Calculated properties

## am-Al$_2$O$_3$ with a surface F concentration of 7.2 at./nm², surface Al atom (bonded to F and 3 O; 1.6 Å below the adsorbate-free surface's top heavy atom) beside intact adsorbed AlEt3, surface concentration Γ = 0.90 nm⁻²
HSE06 ΔSCF on r2SCAN+rVV10 geometries results
remark: its lab check passed, but had no case like this; one small patch, and a learned potential made the glass; the surface is metastable, as it has a lower form; partly dissociated, with a bond stretched by over 18%; a bond of the surface opens
Al 2p3/2 core-level shift with respect to the substrate line: -0.06 eV